DFT results

compound, case, theory, remark, minimum Cl–Ga bond distance to the substrate [Å], largest Cl(adsorbate)–Ga(surface) bond distance [Å], height h above the top non-H atom of the adsorbate-free slab [Å]
fluorinated β-Ga2O3(010) slab with terminal F at 2.9 per nm² and bridging F at 8.7 per nm², "Cl atom (bonded to 2 Ga of the surface) of reacted HfCl4 (split into Cl3Hf (on F and Ga) and Cl (on Ga)), at a coverage of 0.73/nm²", r2SCAN+rVV10, "the surface is metastable, as it has a lower form; other products may be lower", 2.21, 2.57, 0.3